Formula	Symmetry	System	Functional	Average distance from Mg to its 6 nearest neighbors [Å]	Average distance from Zn to its 6 nearest neighbors [Å]
MgZnC3	P2/c	2 + 2 superlattice	DFT (r2SCAN)	2.371	2.307